Computed values

silver chromium oxide Ag2Cr2O7 (P-1) | r2SCAN meta-GGA | ΔEf: -1.39 eV atom⁻¹; vs lab value: formation enthalpy = -1218 kJ/mol (298 K)
double perovskite MnO6Sr2Te (P21/c) | derived from the RPA on the spins' coupling (on r2SCAN+U's orbitals) | RPA energy of the ferromagnetic state relative to the most stable antiparallel order: 16 meV per magnetic atom
Ni-Ir compound Ni4Ir (I4/mmm) | r2SCAN meta-GGA | net magnetic moment μ: 0.71 μB per atom
As2Cd2O7 (C2/c) | HSE06 hybrid DFT | computed Eg: 3.73 eV